First-principles data

1. MnP-type nickel monosilicide (space group No. 62), (100) surface plane, 10.2 Å thick: PBEsol surface energy σ 2.42 J/m²
2. TaSiC2 (space group P63mc), (11-20) surface, 6.4 Å film: PBE surface energy σ 1.80 J/m²
3. CoPd (space group Pmmm), (110) surface, 6.4 Å film: optB88-vdW (remark: doubtful: it includes the strain energy of another functional's geometry) surface energy σ 1.83 J/m²
4. Y₂Si₃N₄O₃ melilite, (100) surface plane, 3.8 Å thick: WC surface energy σ 1.95 J/m²
5. rhombohedral Li₂BiNbO₆ (space group No. 148), (112̄0) surface plane, 10.5 Å thick: PBE surface energy σ 0.84 J/m²
6. TiNiSi (space group F-43m), (110) surface, 7.9 Å film: PET-OMat-S (machine-learned potential) surface energy σ 2.28 J/m²
7. orthorhombic MoFe (space group No. 67), (010) surface plane, 6.3 Å thick: PET-OMat-S (machine-learned potential) surface energy σ 2.51 J/m²
8. titanium dioxide-II, (010) surface plane, 5.5 Å thick: PBE (remark: doubtful: it includes the strain energy of another functional's geometry) surface energy σ 0.73 J/m² [observed: TiO2 (rutile, P42/mnm): mean surface energy 2.2 J/m² (calorimetry)]
9. hcp Al (space group P63/mmc), (10-10) surface, 9.8 Å film: PET-MAD-S 1.6 (machine-learned potential) surface energy σ 0.96 J/m² [observed: Al (Fm-3m): mean surface energy 0.98 J/m²]
10. cubic Ag2O (space group Pn-3m), (111) surface, 10.9 Å film: PBE+D3(BJ) (remark: doubtful: it includes the strain energy of another functional's geometry) surface energy σ 0.74 J/m²
11. orthorhombic ZnAl₂ (space group No. 71), (001) surface plane, 4.2 Å thick: PBE+D3 (remark: doubtful: it includes the strain energy of another functional's geometry) surface energy σ 1.24 J/m²
12. ScAlN2 (space group P4/mmm), (110) surface, 12.9 Å film: SevenNet-l3i5 (machine-learned potential) surface energy σ 0.83 J/m²
13. Ag2CO3 (space group P21/m), (001) surface, 14.8 Å film: r²SCAN+D3(BJ) surface energy σ 0.72 J/m²
14. rhombohedral CsK₃Cl₄ (space group No. 166), (112̄0) surface plane, 9.2 Å thick: WC (remark: doubtful: it includes the strain energy of another functional's geometry) surface energy σ 0.25 J/m²
15. monoclinic ZrTiSi₂ (space group No. 11), (010) surface plane, 5.6 Å thick: PBEsol (remark: doubtful: it includes the strain energy of another functional's geometry) surface energy σ 2.05 J/m²
16. trigonal Cu₂InAlO₄ (space group No. 164), (112̄0) surface plane, 6.1 Å thick: MACE-MPA-0 (machine-learned potential) surface energy σ 0.64 J/m²
17. face-centered cubic palladium, (110) surface plane, 13.9 Å thick: LDA (remark: doubtful: it includes the strain energy of another functional's geometry) surface energy σ 2.23 J/m² [observed: Pd (fcc, Fm-3m): mean surface energy 2.1 J/m²]
18. rhombohedral NaInSe₂ (space group No. 166), (112̄0) surface plane, 6.0 Å thick: MACE-MPA-0 (machine-learned potential) surface energy σ 0.41 J/m²
19. monoclinic zirconium titanate (ZrTiO₄) (space group No. 7), (010) surface plane, 9.9 Å thick: WC (remark: doubtful: it includes the strain energy of another functional's geometry) surface energy σ 1.02 J/m²
20. orthorhombic K₂Au₂GeSe₄ (space group No. 70), (010) surface plane, 10.5 Å thick: LDA (remark: doubtful: it includes the strain energy of another functional's geometry) surface energy σ 0.27 J/m²
21. orthorhombic RuNiSi₂ (space group No. 31), (010) surface plane, 16.4 Å thick: SevenNet-0 (machine-learned potential) surface energy σ 1.83 J/m²
22. trigonal Nb₂N₃ (space group No. 164), (101̄0) surface plane, 5.2 Å thick: PET-MAD-S 1.6 (machine-learned potential) surface energy σ 2.40 J/m²
23. Bh CoPt (space group No. 187), (112̄0) surface plane, 9.4 Å thick: MACE-MPA-0 (machine-learned potential) surface energy σ 2.06 J/m²
24. monoclinic GaAlNP (space group No. 8), (010) surface plane, 3.5 Å thick: PBE+D3 (remark: doubtful: it includes the strain energy of another functional's geometry) surface energy σ 0.76 J/m²